Computed values

With r2SCAN+U, we obtain for BaCu2RhF8 (C2/m) a states at the Fermi level per eV per atom of its element (Ba 5d) of 0.043, a states at the Fermi level per eV per atom of its element (Cu 3d) of 2.27, a states at the Fermi level per eV per atom of its element (Rh 4d) of 0.27 and a states at the Fermi level per eV per atom of its element (F 2p) of 0.11.
Calculations on trigonal AgCuSnF6 (P-31c) with DFT-r2SCAN yield a states at the Fermi level per eV per atom of its element (Ag 4d) of 0.005, a states at the Fermi level per eV per atom of its element (Cu 3d) of 2.40, a states at the Fermi level per eV per atom of its element (Sn 5s) of 0.015, a states at the Fermi level per eV per atom of its element (Sn 5p) of 0.009 and a states at the Fermi level per eV per atom of its element (F 2p) of 0.026.
With r2SCAN+rVV10, we obtain for monoclinic La4CTe2S (P2/m) a states at the Fermi level per eV per atom of its element (La 5d) of 0.57, a states at the Fermi level per eV per atom of its element (La 4f) of 0.070, a states at the Fermi level per eV per atom of its element (C 2p) of 0.094, a states at the Fermi level per eV per atom of its element (Te 5s) of 0.002, a states at the Fermi level per eV per atom of its element (Te 5p) of 0.075 and a states at the Fermi level per eV per atom of its element (S 3p) of 0.028.
Calculations on orthorhombic RbCoPu2S4 (Cmcm) with DFT-r2SCAN yield a states at the Fermi level per eV per atom of its element (Co 3d) of 0.69, a states at the Fermi level per eV per atom of its element (Pu 6d) of 0.11, a states at the Fermi level per eV per atom of its element (Pu 5f) of 0.49 and a states at the Fermi level per eV per atom of its element (S 3p) of 0.027.
With DFT-r2SCAN, we obtain for cubic Rh2ZnGe (Fm-3m) a states at the Fermi level per eV per atom of its element (Rh 4d) of 0.43, a states at the Fermi level per eV per atom of its element (Zn 3d) of 0.008, a states at the Fermi level per eV per atom of its element (Ge 4s) of 0.094 and a states at the Fermi level per eV per atom of its element (Ge 4p) of 0.24.
Calculations on hexagonal Y3Mg3AgZn2 (P-62m) with DFT-r2SCAN yield a states at the Fermi level per eV per atom of its element (Y 4d) of 1.56, a states at the Fermi level per eV per atom of its element (Ag 4d) of 0.028 and a states at the Fermi level per eV per atom of its element (Zn 3d) of 0.014.
Calculations on orthorhombic ErPt3Al5 (Pnma) with DFT-r2SCAN yield a states at the Fermi level per eV per atom of its element (Er 5d) of 0.51, a states at the Fermi level per eV per atom of its element (Pt 5d) of 0.14 and a states at the Fermi level per eV per atom of its element (Al 3p) of 0.25.
With DFT-r2SCAN, we obtain for orthorhombic Y4PtAg3 (Pmm2) a states at the Fermi level per eV per atom of its element (Y 4d) of 0.95, a states at the Fermi level per eV per atom of its element (Pt 5d) of 0.092 and a states at the Fermi level per eV per atom of its element (Ag 4d) of 0.037.
With DFT-r2SCAN, we obtain for orthorhombic VMo2Si6 (C222) a states at the Fermi level per eV per atom of its element (V 3d) of 0.78, a states at the Fermi level per eV per atom of its element (Mo 4d) of 0.51 and a states at the Fermi level per eV per atom of its element (Si 3p) of 0.039.
Calculations on trigonal Ba3Sr8Ca (P-31m) with DFT-r2SCAN yield a states at the Fermi level per eV per atom of its element (Ba 5d) of 1.19, a states at the Fermi level per eV per atom of its element (Sr 4d) of 0.88 and a states at the Fermi level per eV per atom of its element (Ca 3d) of 0.58.
Calculations on monoclinic Sc4Co3Sb4 (Pm) with DFT-r2SCAN yield a states at the Fermi level per eV per atom of its element (Sc 3d) of 0.34, a states at the Fermi level per eV per atom of its element (Co 3d) of 0.50, a states at the Fermi level per eV per atom of its element (Sb 5s) of 0.003 and a states at the Fermi level per eV per atom of its element (Sb 5p) of 0.093.
With DFT-r2SCAN, we obtain for orthorhombic SrLaRu2O6 (Pmn2_1) a states at the Fermi level per eV per atom of its element (Sr 4d) of 0.027, a states at the Fermi level per eV per atom of its element (La 5d) of 0.051, a states at the Fermi level per eV per atom of its element (La 4f) of 0.028, a states at the Fermi level per eV per atom of its element (Ru 4d) of 1.17 and a states at the Fermi level per eV per atom of its element (O 2p) of 0.14.
With DFT-r2SCAN, we obtain for orthorhombic Ta7Cu10Ga34 (Cmmm) a states at the Fermi level per eV per atom of its element (Ta 5d) of 0.45, a states at the Fermi level per eV per atom of its element (Cu 3d) of 0.067, a states at the Fermi level per eV per atom of its element (Ga 4s) of 0.026 and a states at the Fermi level per eV per atom of its element (Ga 4p) of 0.18.
Calculations on tetragonal SrAgAlGe2 (I-4m2) with DFT-r2SCAN yield a states at the Fermi level per eV per atom of its element (Sr 4d) of 0.40, a states at the Fermi level per eV per atom of its element (Ag 4d) of 0.090, a states at the Fermi level per eV per atom of its element (Al 3p) of 0.26, a states at the Fermi level per eV per atom of its element (Ge 4s) of 0.14 and a states at the Fermi level per eV per atom of its element (Ge 4p) of 0.31.
Calculations on cubic Sr11In7 (Fm-3m) with DFT-r2SCAN yield a states at the Fermi level per eV per atom of its element (Sr 4d) of 0.27, a states at the Fermi level per eV per atom of its element (In 5s) of 0.010 and a states at the Fermi level per eV per atom of its element (In 5p) of 0.42.
Calculations on tetragonal SrMg6Ga2 (P4/mmm) with DFT-r2SCAN yield a states at the Fermi level per eV per atom of its element (Sr 4d) of 0.38, a states at the Fermi level per eV per atom of its element (Ga 4s) of 0.055 and a states at the Fermi level per eV per atom of its element (Ga 4p) of 0.53.
Calculations on rhombohedral Y3Pt8Au (R3m) with DFT-r2SCAN yield a states at the Fermi level per eV per atom of its element (Y 4d) of 0.38, a states at the Fermi level per eV per atom of its element (Pt 5d) of 0.41 and a states at the Fermi level per eV per atom of its element (Au 5d) of 0.050.
With DFT-r2SCAN, we obtain for monoclinic YMg3Ni2 (C2/m) a states at the Fermi level per eV per atom of its element (Y 4d) of 0.72 and a states at the Fermi level per eV per atom of its element (Ni 3d) of 0.50.
With DFT-r2SCAN, we obtain for SrRu4B4 (P42/n) a states at the Fermi level per eV per atom of its element (Sr 4d) of 0.31, a states at the Fermi level per eV per atom of its element (Ru 4d) of 1.36 and a states at the Fermi level per eV per atom of its element (B 2p) of 0.21.
With DFT-r2SCAN, we obtain for tetragonal V5GaSi2 (I4/mcm) a states at the Fermi level per eV per atom of its element (V 3d) of 0.58, a states at the Fermi level per eV per atom of its element (Ga 4s) of 0.004, a states at the Fermi level per eV per atom of its element (Ga 4p) of 0.040 and a states at the Fermi level per eV per atom of its element (Si 3p) of 0.052.
With DFT-r2SCAN, we obtain for tetragonal Ca2CuZn (P4/mmm) a states at the Fermi level per eV per atom of its element (Ca 3d) of 0.72, a states at the Fermi level per eV per atom of its element (Cu 3d) of 0.067 and a states at the Fermi level per eV per atom of its element (Zn 3d) of 0.006.
With DFT-r2SCAN, we obtain for tetragonal CaMgAu5 (I-4m2) a states at the Fermi level per eV per atom of its element (Ca 3d) of 0.34 and a states at the Fermi level per eV per atom of its element (Au 5d) of 0.078.
Calculations on tetragonal Ti2IrPd (P4/mmm) with DFT-r2SCAN yield a states at the Fermi level per eV per atom of its element (Ti 3d) of 1.17, a states at the Fermi level per eV per atom of its element (Ir 5d) of 0.35 and a states at the Fermi level per eV per atom of its element (Pd 4d) of 0.26.
With DFT-r2SCAN, we obtain for hexagonal Zr3NiIr2Ga3 (P-62m) a states at the Fermi level per eV per atom of its element (Zr 4d) of 0.39, a states at the Fermi level per eV per atom of its element (Ni 3d) of 0.29, a states at the Fermi level per eV per atom of its element (Ir 5d) of 0.35, a states at the Fermi level per eV per atom of its element (Ga 4s) of 0.013 and a states at the Fermi level per eV per atom of its element (Ga 4p) of 0.30.
Calculations on monoclinic Sc3HfTi2N6 (C2/m) with DFT-r2SCAN yield a states at the Fermi level per eV per atom of its element (Sc 3d) of 0.26, a states at the Fermi level per eV per atom of its element (Hf 5d) of 0.29, a states at the Fermi level per eV per atom of its element (Ti 3d) of 1.01 and a states at the Fermi level per eV per atom of its element (N 2p) of 0.091.
With DFT-r2SCAN, we obtain for tetragonal ZrCoGa2 (I4mm) a states at the Fermi level per eV per atom of its element (Zr 4d) of 0.49, a states at the Fermi level per eV per atom of its element (Co 3d) of 0.87, a states at the Fermi level per eV per atom of its element (Ga 4s) of 0.013 and a states at the Fermi level per eV per atom of its element (Ga 4p) of 0.21.
Calculations on monoclinic Pt5Si (C2/m) with DFT-r2SCAN yield a states at the Fermi level per eV per atom of its element (Pt 5d) of 0.69 and a states at the Fermi level per eV per atom of its element (Si 3p) of 0.15.
With DFT-r2SCAN, we obtain for La2YSn2 (P4/mbm) a states at the Fermi level per eV per atom of its element (La 5d) of 0.68, a states at the Fermi level per eV per atom of its element (La 4f) of 0.062, a states at the Fermi level per eV per atom of its element (Y 4d) of 0.82, a states at the Fermi level per eV per atom of its element (Sn 5s) of 0.012 and a states at the Fermi level per eV per atom of its element (Sn 5p) of 0.23.
With DFT-r2SCAN, we obtain for rhombohedral FeCo3Si4 (R3) a states at the Fermi level per eV per atom of its element (Fe 3d) of 0.52, a states at the Fermi level per eV per atom of its element (Co 3d) of 0.33 and a states at the Fermi level per eV per atom of its element (Si 3p) of 0.056.
Calculations on tetragonal YScMgCo (P4mm) with DFT-r2SCAN yield a states at the Fermi level per eV per atom of its element (Y 4d) of 0.34, a states at the Fermi level per eV per atom of its element (Sc 3d) of 0.36 and a states at the Fermi level per eV per atom of its element (Co 3d) of 0.076.
Calculations on rhombohedral ZrTi6Pb4 (R-3m) with DFT-r2SCAN yield a states at the Fermi level per eV per atom of its element (Zr 4d) of 0.48, a states at the Fermi level per eV per atom of its element (Ti 3d) of 0.82, a states at the Fermi level per eV per atom of its element (Pb 6s) of 0.007 and a states at the Fermi level per eV per atom of its element (Pb 6p) of 0.10.
With r2SCAN+rVV10, we obtain for wurtzite HgSe (P63mc) a states at the Fermi level per eV per atom of its element (Hg 5d) of 0.002 and a states at the Fermi level per eV per atom of its element (Se 4p) of 0.011.